DFT results

| Crystal | Symmetry | System | experiment | Functional | Remark | Result |
|---|---|---|---|---|---|---|
| La₂TaNbN₄O₂ | Pm | - | - | LDA | doubtful | harmonic mean of the directional hole effective masses 1.506 m_e |
| ordered Ga₀.₅Al₀.₅As | P-4m2 | - | - | AM05 | - | harmonic mean of the directional hole effective masses 0.158 m_e |
| MgSe (magnesium selenide) | R-3m | - | - | LAK | - | harmonic mean of the directional hole effective masses 0.940 m_e |
| B8 beryllium selenide | - | at p = 6 GPa | - | LDA | - | harmonic mean of the directional hole effective masses 0.398 m_e |
| C₃₂H₂₂O₂ | P2₁/c | at p = 2 GPa | - | rVV10 | - | harmonic mean of the directional hole effective masses 0.628 m_e |
| α-copper(I) gallium oxide | - | +2.25% shear deformation between [1-100] and [0001] | - | PBEsol+D3 | doubtful | harmonic mean of the directional hole effective masses 1.000 m_e |
| Cu₂AlIn₅P₄S₄ | I-42m | - | - | r²SCAN | - | harmonic mean of the directional hole effective masses 0.365 m_e |
| C₁₇H₁₅NO₄ | P1 | - | - | LDA | doubtful | harmonic mean of the directional hole effective masses 6.333 m_e |
| beta-stannous selenide | Cmcm | (001) plane strained biaxially by +3% | unstrained SnSe (orthorhombic, distorted NaCl, Pnma): hole mass 0.15 m_e | AK13 | - | harmonic mean of the directional hole effective masses 0.152 m_e |
| C28H12F4N4O2S2 | P-1 | at 2 GPa | - | HSE06+D3(BJ) | doubtful | harmonic mean of the directional hole effective masses 1.061 m_e |
| BeO (beryllium monoxide) | P4₂/mnm | (100) plane strained biaxially by +1% | - | mBEEF | - | harmonic mean of the directional hole effective masses 1.248 m_e; median optical transition energy E_med 15.35 eV; E_strained − E_unstrained 1.802 meV per atom; mean in-plane stress (negative in compression) 4.465 GPa |
| Na₃ClI₂ | Imm2 | - | - | GGA-PBEsol | doubtful | harmonic mean of the directional hole effective masses 1.718 m_e |
| BaLaFeSnO₆ | Pc | - | - | r²SCAN+rVV10 | not the ground state; doubtful | harmonic mean of the directional hole effective masses 1.443 m_e |
| AgZn₂GaS₄ (silver zinc gallium sulfide) | Aem2 | - | - | r²SCAN | doubtful | harmonic mean of the directional hole effective masses 0.922 m_e |
| Mg₂Hg₂ZnSe₅ (magnesium mercury zinc selenide) | Imm2 | - | - | r²SCAN-L | - | harmonic mean of the directional hole effective masses 0.289 m_e |
| Na₂AuGaF₆ (sodium gold gallium fluoride) | C2/m | (100) plane strained biaxially by +1% | - | HSE | doubtful | harmonic mean of the directional hole effective masses 6.197 m_e |